Compound & Symmetry & Case & Method & Result \\
\hline
rhombohedral Pt$_3$B$_2$ & No. 167 & C$_{B}$, 1 out of 16 & DFT (r2SCAN) & a 5.923 Å; unit cell dimension c 12.11 Å; average distance from the impurity site to the 7 nearest atoms 2.265 Å; relative change in volume per atom -0.084 % \\
enargite-type Cu$_3$SbS$_4$ & - & Te$_{Cu}$ (site 1 of 2), 1 out of 12 & DFT (r2SCAN) & a 7.582 Å; cell parameter along the b axis 6.668 Å; unit cell dimension c 6.387 Å; average distance from the impurity site to the 4 nearest atoms 2.746 Å; relative change in volume per atom 4.258 % \\